When orthorhombic Ti3MoZn in Cmcm is calculated with r2SCAN meta-GGA, the L* (CIELAB colour) is 82, the a* is 1, the colour coordinate b* is 2 and the metric chroma C*ab is 2.
When orthorhombic Na3AgO2 in Ibam is calculated with r2SCAN meta-GGA, the electron effective mass mn* (density of states) is 0.69 m_0, the CB effective density of states at 300 K is 1.4e+19 cm⁻³, the energy difference between the first and second conduction bands is 1.84 eV, the effective mass of holes is 0.92 m_0, the m*_DOS,h is 1.2 m_0 and the valence band effective density of states Nv at 300 K is 3.2e+19 cm⁻³.
When monoclinic LiIn2NpCl6 in C2/m is calculated with r2SCAN+rVV10 shifted to the HSE06 gap, the long-wavelength refractive index is 1.95, the ε∞ is 3.78, the real refractive index (589 nm) is 2.01, the Δn (long-wavelength limit) is 0.044, the 589 nm birefringence is 0.055 and the Abbe number (νd) is 21.
When Zr2Cu2SnSiAs2 in P-4m2 is calculated with r2SCAN meta-GGA, the Sn 5p orbital occupancy per atom is 2.7, the normalized first moment of the occupied Sn 5p projected density of states about EF is -4.11 eV, the Si 3p orbital occupancy per atom is 2.9, the normalized first moment of the occupied Si 3p projected density of states about EF is -3.78 eV, the As 4s orbital occupancy per atom is 1.6 and the normalized first moment of the occupied As 4s projected density of states about EF is -12.32 eV.
We ran r2SCAN+rVV10 shifted to the HSE06 gap on NpBr4 in P2/c and found that its long-wavelength refractive index is 1.99, its ε∞ is 3.98, its real refractive index (589 nm) is 2.12, its Δn (long-wavelength limit) is 0.118, its 589 nm birefringence is 0.169 and its E_onset (direct absorption, α = 1/μm) is 2.42 eV.
When C9H10NO9Tb in P-1 is calculated with HSE06 hybrid DFT (remark: 4f levels left out), the calculated E_gap is 3.75 eV.
We ran r2SCAN+U on rhombohedral K3Mn2O8 in R-3m and found that its real part of the dielectric function at 633 nm is 6.5 and its Im(ε) at 633 nm is 0.26.
We ran r2SCAN meta-GGA on monoclinic KHoSiS4 in P2_1 and found that its shortest Si–S distance is 2.10 Å, its shortest Ho–S distance is 2.76 Å and its shortest K–S distance is 3.21 Å.